Within EAM (force field), tetragonal Ag2CuAl9 intermetallic in P4/mmm (remark: without LO-TO splitting) is found to have a highest-frequency Γ mode without LO–TO splitting of 283 1/cm.

Within GFN1-xTB (tight binding), cubic tin carbide SnC7 in P-43m is found to have an orientationally averaged effective hole mass (harmonic average) of 0.567 m_e, a Voigt–Reuss–Hill shear modulus of 184.3 GPa, a Young's modulus (Voigt–Reuss–Hill average) of 471.8 GPa, a C11 of 530.2 GPa and a C12 of 269.9 GPa.

tetragonal ordered Sn0.5Si0.5C in P-4m2 was studied in HSE06@PBE, where its calculated smallest direct gap equals 2.816 eV.

A two-dimensional (2D) nanosheet of Ga4N3Cl3 (uniaxially strained by +2% along a shortest lattice vector, transverse dimensions unchanged) was studied in LDA, where its avg. NN distance r_NN equals 1.949 angstrom, its vertical height h between the lowest and highest atoms equals 5.514 angstrom, its shortest Cl nearest-neighbour distance equals 2.108 angstrom and its distance from Cl to its farthest first-shell neighbor equals 2.285 angstrom.